Hf5Al3N [P63/mcm], (10-11) surface; r²SCAN; surface energy σ: 2.1 J m⁻²
CoFe4V [#123], (110) facet; r²SCAN; surface energy σ: 2.6 J m⁻²
Bi2ZnCa [#129], (102) facet; r²SCAN; surface energy σ: 0.3 J m⁻²
N-melilite (Y2Si3O3N4), (001) facet; r²SCAN (remark: may be polar); surface energy σ: 3.1 J m⁻²
La12Y11AlO48 [#8], (11-1) facet; r²SCAN; surface energy σ: 0.9 J m⁻²
AlCo4Fe3 [#123], (113) facet; r²SCAN; surface energy σ: 2.8 J m⁻²
Ni5O8 [R-3m], (11-23) surface; r2SCAN+U; surface energy σ: 1.5 J m⁻²
Zr3NiN [Cmcm], (023) surface, no spin; r²SCAN; surface energy σ: 2.1 J m⁻²
CuTi2 [#139], (001) facet; r²SCAN; surface energy σ: 1.9 J m⁻²
RhNi3Sc4 [#47], (111) facet, ISPIN = 1; r²SCAN; surface energy σ: 1.6 J m⁻²
ZrNb2Tc [Immm], (011) surface; r²SCAN; surface energy σ: 2.5 J m⁻²
SrBiO5N [#63], (131) facet; r²SCAN; surface energy σ: 0.5 J m⁻²